Ti2GeSi3 (space group Pmmn) by r2SCAN → thermal pressure at 300 K (a) 4.1 MPa/K, thermal pressure at 300 K (b) 3.9 MPa/K, thermal pressure at 300 K (c) 3.0 MPa/K
Ba2Bi2O2S3 (space group C2/m) by r²SCAN+rVV10 and r²SCAN → electron Frohlich coupling 2.40, electron polaron binding 76 meV, hole Frohlich coupling 2.35, hole polaron binding 74 meV, hole polaron mass 1.2 m_e, mean longitudinal polar phonon 31 meV
Bi2SnO5 (space group Pnma) by r2SCAN (remark: has imaginary modes; without LO-TO splitting) → top optical phonon 823 cm-1
half-Heusler ScPdBi, p-type conduction by r²SCAN with spin–orbit coupling (remark: The undoped crystal's own electrons and holes change the coefficient by 10 μV/K or more up to 10¹⁹ per cm³ at 300 K, up to 10²⁰ at 600 K and up to 10²⁰ at 900 K, and the second set's often at heavier doping and lower temperature too. Those values hang on the gap, and on giving electrons and holes the same relaxation time. HSE06 gives these bands a gap of 0.24 eV) → highest power factor over relaxation time (300 K) 6.2 ×10¹⁰ W/(m K² s), highest power factor over relaxation time (600 K) 16 ×10¹⁰ W/(m K² s), highest power factor over relaxation time (900 K) 29 ×10¹⁰ W/(m K² s)
Fe4O5 (space group Cmcm) by r²SCAN+U → isochoric specific heat at 298 K 0.596 J/(g K)
VBO4 (space group I-4), p-type conduction by r²SCAN with spin–orbit coupling → highest power factor over relaxation time (300 K) 28 ×10¹⁰ W/(m K² s), highest power factor over relaxation time (600 K) 49 ×10¹⁰ W/(m K² s), highest power factor over relaxation time (900 K) 57 ×10¹⁰ W/(m K² s)
2H-WS2 (space group P63/mmc), at 600 K by r²SCAN+rVV10 → frequency below which heat is carried (50%) 105 cm-1, frequency below which heat is carried (90%) 146 cm-1
BiMgVO5 (space group P2_1/c), p-type conduction by HSE06 with spin–orbit coupling → highest power factor over relaxation time (300 K) 16 ×10¹⁰ W/(m K² s), highest power factor over relaxation time (600 K) 21 ×10¹⁰ W/(m K² s), highest power factor over relaxation time (900 K) 22 ×10¹⁰ W/(m K² s)
IrAl3 (space group P6_3/mmc), p-type conduction by r²SCAN with spin–orbit coupling (remark: The undoped crystal's own electrons and holes change the coefficient by 10 μV/K or more up to 10²¹ per cm³ at 300 K, up to 10²¹ at 600 K and up to 10²¹ at 900 K, and the second set's often at heavier doping and lower temperature too. Those values, of which some even have their sign reversed, hang on the overlap, and on giving electrons and holes the same relaxation time. HSE06 gives these bands no gap) → Seebeck coefficient at 600 K (doping 1e+18 per cm³) -7 μV/K, Seebeck coefficient at 600 K (doping 1e+19 per cm³) -7 μV/K, Seebeck coefficient at 600 K (doping 1e+20 per cm³) -7 μV/K, Seebeck coefficient at 600 K (doping 1e+21 per cm³) -6 μV/K
NiIn2GeO6 (space group R3) by r²SCAN+U and HSE06 → largest shear thickness coupling k2 3.0 %, largest clamped film e31f 0.43 C/m², largest harvesting figure 1.8 GPa
AgZn2GaO4 (space group I-42m), 300 K by r2SCAN → frequency below which heat is carried (50%) 90 cm-1, frequency below which heat is carried (90%) 188 cm-1
Sr3Ga3N5 (space group P-1) by r2SCAN → rms displacement along one axis at 298 K (Sr) 0.092 Å, rms displacement along one axis at 298 K (Ga) 0.071 Å, rms displacement along one axis at 298 K (N) 0.087 Å
L12 Ni3Ge by r2SCAN → electron phonon coupling lambda 0.12, three lowest branches share of lambda 50 %, superconducting temperature 0.00 K, superconducting temperature anisotropic 0.00 K, Sommerfeld coefficient with phonon enhancement 6.7 mJ/(K² mol of formula units), states of both spins at Fermi level 0.63 per eV per atom
alpha-CdSO4 (space group Pmn2_1) by r2SCAN → elastic constant (C44) 39.9 GPa, elastic constant (C55) 23.2 GPa, elastic constant (C66) 22.2 GPa
Cu2AsPO7 (space group Cm) by r²SCAN and HSE06 (remark: signs depend on the cell's orientation) → piezoelectric strain coefficient (d11) -2.1 pC/N, piezoelectric strain coefficient (d12) -0.8 pC/N, piezoelectric strain coefficient (d13) 1.3 pC/N, piezoelectric strain coefficient (d15) -0.8 pC/N, piezoelectric strain coefficient (d24) 0.4 pC/N, piezoelectric strain coefficient (d26) -5.7 pC/N
Ga2TaSbO8 (space group Cmmm), at 600 K by r2SCAN → frequency below which heat is carried in 100 nm grains (50%) 119 cm-1, frequency below which heat is carried in 100 nm grains (90%) 308 cm-1
double perovskite Ca2MgIrO6 by r²SCAN and HSE06 → strongest infrared line 617 cm-1, strongest infrared line's intensity 1368 km/mol, total infrared intensity 9968 km/mol, highest polar longitudinal frequency 762 cm-1
BiSbTe2S (space group R3m) by r²SCAN+rVV10 → energy of formation -0.26 eV/atom
Mg2CdZnO4 (space group I-42m), holes by HSE06 with spin–orbit coupling → Seebeck coefficient at 900 K (doping 1e+18 per cm³) 842 μV/K, Seebeck coefficient at 900 K (doping 1e+19 per cm³) 643 μV/K, Seebeck coefficient at 900 K (doping 1e+20 per cm³) 446 μV/K, Seebeck coefficient at 900 K (doping 1e+21 per cm³) 254 μV/K
Sm4O4Se3 (space group Amm2), at 300 K by r2SCAN → median speed (heat carriers along the best direction) 1.6 km/s, median lifetime (heat carriers along the best direction) 7.5 ps
Zn4MnTe5 (space group Cm) by r²SCAN+rVV10 and PBEsol+U (remark: signs depend on the cell's orientation) → piezoelectric stress coefficient (e11) -0.04 C/m², piezoelectric stress coefficient (e12) 0.03 C/m², piezoelectric stress coefficient (e13) 0.02 C/m², piezoelectric stress coefficient (e15) -0.01 C/m², piezoelectric stress coefficient (e24) 0.03 C/m², piezoelectric stress coefficient (e26) 0.02 C/m²
Mg2FeNbO6 (space group R3) by r²SCAN+U → isochoric specific heat at 298 K 0.637 J/(g K)
AgInW2O8 (space group C2/c) by r2SCAN → vibrational free energy (50 K) 67 meV/atom, vibrational free energy (100 K) 65 meV/atom, vibrational free energy (200 K) 54 meV/atom, vibrational free energy (298 K) 36 meV/atom, vibrational free energy (600 K) -57 meV/atom, vibrational free energy (1000 K) -234 meV/atom
Heusler ScPd2Sn (space group Fm-3m) by PBEsol with spin–orbit coupling → plasma energy 4.3 eV, root mean square Fermi speed 0.53 ×10⁶ m/s, coupling weighted logarithmic mean phonon energy 7.2 meV, coupling weighted root mean square phonon energy 9.7 meV, lambda times mean square phonon energy 71 meV², phonon energy below which half of lambda lies 7.2 meV